1. loss of one H atom from adsorbed CH₃C(C)CCH₂ to the Ru(0001) surface, leaving CH₃C(C)CCH* and H*: harmonic transition-state theory on r2SCAN+rVV10//rev-vdW-DF2 (remark: the same calculation in rev-vdW-DF2 missed its lab check on barriers) log10 of the forward rate constant in s⁻¹ (200 °C) 10.7, log10 of the forward rate constant in s⁻¹ (300 °C) 11.2, log10 of the forward rate constant in s⁻¹ (400 °C) 11.5, log10 of the backward rate constant in s⁻¹ (300 °C, per site at unit coverages) 6.6
2. the reaction BOH* → OH* + B* on Mo(321): harmonic transition-state theory on rev-vdW-DF2 (remark: this method missed its lab check on barriers) log10 of the forward rate constant in s⁻¹ (200 °C) 6.4, log10 of the forward rate constant in s⁻¹ (300 °C) 7.5, log10 of the forward rate constant in s⁻¹ (400 °C) 8.3, log10 of the backward rate constant in s⁻¹ (300 °C, per site at unit coverages) 4.5